Q: What does GGA-PBEsol give for MnHfN2 (space group P3m1)?
A: The E_f is -1.0 eV atom⁻¹.

Q: What does GGA-PBEsol give for CsMg4As3 (space group #123) (remark: doubtful)?
A: The static dielectric constant is 14.

Task: estimate the SevenNet-0 (machine-learned potential) result for HfZrAuCu (space group #35).
Answer: maximum zone-centre phonon frequency ω_max of the modelled cell 168.3 cm-1

Q: What does GFN1-xTB (tight binding) give for ordered Sn0.4Si0.1Ge0.5 (space group #44) (-2% biaxial strain in the (010) plane)?
A: The energy difference ΔE with respect to the unstrained lattice is 4.939 meV atom⁻¹ and the average of the two in-plane principal stresses (tension taken as positive) is -1.492 GPa.